First-principles data

Task: estimate the RPA+ on r²SCAN's orbitals result for Mn migration by the interstitial mechanism in AlN (wurtzite, charge +2, unpaired electrons: 5) (remark: this method missed its lab check).
Answer: activation energy for migration in the (0 0 1) plane 1.31 eV

Q: What does r²SCAN with HSE06 band edges give for Ta on Mo's site in AgMoO2(PO4) (space group P21/c) (site 4e at 0.38 0.6 0.13)?
A: The ε(−/0) − Ev is 1.29 eV and the Ec − ε(−/0) is 2.06 eV.

Q: What does r²SCAN+rVV10 give for a statistically disordered mixed crystal of Ti0.256Zr0.744S2 (space group P-3m1)?
A: The mean atomic volume is 22.0 Å³/atom.

Experimentally, ZnS (cubic, F-43m) has an electron affinity of 3.9 eV (298 K).
Task: estimate the r²SCAN result for the (10-10) surface of ZnS (space group P63mc) (ending in Zn6S6 over Zn7S7, from the bulk band edges).
Answer: CBM depth below vacuum 3.88 eV

Task: estimate the r²SCAN result for the (100) surface of Ca5Si2O8(CO3) (space group P21/c) (ending in half a plane of Ca over O, O, C, 2 O, O, Ca, Si, Ca, 2 O, 2 O, Ca, Si, Ca, O, 2 O, C, O, O, 2 Ca and O, from the bulk band edges).
Answer: VBM depth below vacuum 4.23 eV

Q: What does r²SCAN give for the (10-13) surface plane of Sc2Hf3N4 (space group P-3m1) (HfN termination above ScN)?
A: The surface energy γ is 1.59 J/m^2.

Q: What does r²SCAN+rVV10 with HSE06 band edges give for a calcium vacancy in Ca2MgAs2 (space group Cmc2_1) (lattice site 4a (0 0.03 0), growth environment most favourable for its incorporation) (remark: further charges may be stable)?
A: The formation energy at the VBM for charge state +2 is 2.95 eV, the formation energy at the VBM for charge state +1 is 3.64 eV, the formation energy at the VBM for charge state -1 is 3.26 eV and the formation energy at the VBM for charge state -2 is 3.42 eV.

Q: What does r²SCAN give for the (11-20) surface plane of CsNO3-II (O (out of 3 O) termination above O, CsN (out of Cs3N3O2), half a layer of O and 2 O, from the bulk band edges)?
A: The CBM depth below vacuum is 2.13 eV.

Task: estimate the r²SCAN with HSE06 band edges result for a chlorine interstitial in Suzuki-type Na6CdCl8 (growth conditions giving the lowest defect formation energy).
Answer: formation energy at the VBM for charge state +1 0.80 eV, formation energy at the VBM for charge state 0 2.52 eV and formation energy at the VBM for charge state -1 5.01 eV

Q: What does DD-RSH-CAM give for Mo on Si's site in HfSiO4 (space group I41/amd)?
A: The ε(+/2+) − Ev is 3.59 eV, the Ec − ε(+/2+) is 5.33 eV, the ε(0/+) − Ev is 4.35 eV, the Ec − ε(0/+) is 4.57 eV, the ε(−/0) − Ev is 5.91 eV and the Ec − ε(−/0) is 3.01 eV.

Q: What does r²SCAN+rVV10 give for a statistically disordered mixed crystal of CuAlTe1.25Se0.75 (space group I-42d)?
A: The enthalpy of mixing is 19.7 meV atom⁻¹, the regular-solution interaction parameter is 0.168 eV per shared site, the ρ is 5.17 g/cm3 and the excess volume over the linear Vegard interpolation between end members is 0.0 %.

Q: What does r²SCAN give for Ruddlesden-Popper Sr2SnO4 (space group I4/mmm)?
A: The dNN(Sn–O) is 2.03 Å and the dNN(Sr–O) is 2.40 Å.

Q: What does r²SCAN give for Sr4MgFe3O12 (space group Im-3m)?
A: The dNN(Fe–O) is 1.79 Å, the dNN(Mg–O) is 2.04 Å and the dNN(Sr–O) is 2.71 Å.

Task: estimate the HSE result for a tellurium vacancy in Pr2O2Te (space group I4/mmm) (remark: further charges may be stable; 4f levels left out).
Answer: ε(+/2+) − Ev 1.83 eV, Ec − ε(+/2+) 0.54 eV, ε(0/+) − Ev 2.20 eV and Ec − ε(0/+) 0.16 eV

Task: estimate the r²SCAN with HSE06 band edges result for a lithium substitutional on zinc in ZnInPS (space group R3m) (growth conditions giving the lowest defect formation energy).
Answer: ΔHf (EF = E_VBM + Eg/2) 0.11 eV

Task: estimate the r²SCAN result for the (11-20) surface of Lu2In (space group P63/mmc) (ending in Lu2In over Lu2In).
Answer: directionally averaged tensile surface stress 1.5 N/m